Computed values

Formula & Symmetry & Case & lab value & Functional & Remark & Surface energy [J/m²] \\
\hline
(0 1 0) Ba2Ge surface & #62 & 5.5 Å thin film & - & PET-MAD-S 1.6 (machine-learned potential) & - & 0.33 \\
(1 0 0) rutile GeO2 surface & - & 11.1 Å thin film & - & PBE+D3 & doubtful: it includes the strain energy of another functional's geometry & 1.10 \\
(10-10) TiO surface & #189 & 11.6 Å thin film & - & LDA & doubtful: it includes the strain energy of another functional's geometry & 2.41 \\
(11-20) MoP surface & #187 & 8.0 Å thin film & - & PBE & doubtful: it includes the strain energy of another functional's geometry & 2.43 \\
Cd2SSe & R3m & (11-20) surface, 4.2 Å film & - & PBE & doubtful: it includes the strain energy of another functional's geometry & 0.24 \\
(11-20) IrPd surface & #166 & 8.2 Å thin film & - & PET-OMat-S (machine-learned potential) & - & 2.06 \\
anatase-type ZrO2 & I41/amd & (110) surface, 4.2 Å film & ZrO2 (monoclinic, P21/c): mean surface energy 3.4 J/m² (surface enthalpy, anhydrous surface, averaged over facets, calorimetry on nanoparticles) & RPBE & doubtful: it includes the strain energy of another functional's geometry & 1.48 \\
hcp Y & P63/mmc & (10-10) surface, 9.3 Å film & - & MEAM (force field) & - & 1.59 \\